Calculated properties

We ran r²SCAN+rVV10 on Tl2CdSnSe4 (space group I-42m) and found that its crystal density is 7.12 g cm⁻³, its energy above the convex hull of competing phases is -20 meV atom⁻¹ and its energy of cohesion is 3.10 eV per atom. When it is measured, the density is 7.144 g/cm³ (α, tetragonal, from X-ray lattice parameters).
When niobium iron silicide (Nb₄FeSi) (space group P4/mcc, no. 124) is calculated with DFT-PBE, the crystal density is 7.80 g cm⁻³, the energy above the convex hull of competing phases is 41 meV atom⁻¹, the energy of cohesion is 6.55 eV per atom and the total density of states (TDOS) at EF is 1.08 per eV per atom.
When KSbSe₂ (space group C2/c, no. 15) is calculated with r²SCAN+rVV10, the crystal density is 4.12 g cm⁻³, the energy above the convex hull of competing phases is -15 meV atom⁻¹ and the energy of cohesion is 3.09 eV per atom.
We ran r²SCAN+rVV10 on sodium hexafluorostannate (Na₂SnF₆) (space group P4₂/mnm, no. 136) and found that its crystal density is 3.69 g cm⁻³, its energy above the convex hull of competing phases is -61 meV atom⁻¹ and its energy of cohesion is 4.20 eV per atom. When Na2SnF6 (tetragonal) is measured, the density is 3.64 g/cm³.
When YAgS2 (space group R3m) is calculated with DFT-r2SCAN, the crystal density is 4.57 g cm⁻³, the energy above the convex hull of competing phases is 38 meV atom⁻¹ and the energy of cohesion is 4.75 eV per atom.
We ran r²SCAN+rVV10 on potassium gallium germanide (KGaGe) (space group P6₃/mmc, no. 194) and found that its crystal density is 3.67 g cm⁻³, its energy above the convex hull of competing phases is -38 meV atom⁻¹ and its energy of cohesion is 2.96 eV per atom.
When trigonal rubidium hexafluorogermanate is calculated with DFT-r2SCAN, the crystal density is 4.23 g cm⁻³, the energy above the convex hull of competing phases is -64 meV atom⁻¹ and the energy of cohesion is 4.19 eV per atom.
When intermetallic CeNiAl₂ (space group Cmcm, no. 63) is calculated with DFT-r2SCAN, the crystal density is 5.51 g cm⁻³, the energy above the convex hull of competing phases is 1 meV atom⁻¹, the energy of cohesion is 4.53 eV per atom and the total density of states (TDOS) at EF is 0.81 per eV per atom.